Calculated properties

According to hybrid DFT (HSE06), the carbon interstitial (C_i) in the vicinity of the SiO2–4H-SiC(1-100) interface (0.6 Å into the amorphous SiO2 from interface 2, bonded to 1 O + 1 Si at charge +2, bonded to 3 Si at charge -2) (remark: one site in one model; includes a wider rearrangement of the stack; this method missed its lab check) has an effective correlation energy U (charge 0) of 2.17 eV. According to HISS, an O vacancy near the interface of SiO2 on the polar faces of Al0.25Ga0.75N (5.6 Å into the amorphous SiO2 from interface 1, the metal face, (0001), of Al0.25Ga0.75N against SiO2, at a site bonded to 2 Si) (remark: one site in one model; not converged with the cell's size; the same calculation in HSE06 missed its lab check) has an effective correlation energy U (charge +1) of -0.04 eV. According to DFT (r2SCAN), Cu on Ga's site near the interface of amorphous Al2O3 on amorphous InGa3Zn2O8 (0.4 Å into the amorphous InGa3Zn2O8 from interface 1, at a site bonded to 4 O) (remark: one site in one model; not converged with the cell's size) has an effective correlation energy U (charge -1) of 0.86 eV. According to hybrid DFT (HSE06), indium on the hafnium site near the interface of a-HfO2 on a-InGaZnO4 (2.1 Å into the amorphous HfO2 from interface 1, at a site bonded to 7 O) (remark: one site in one model; involves a charge at which the stack's own anions bond to each other; this method missed its lab check) has an effective correlation energy U (charge 0) of -0.67 eV.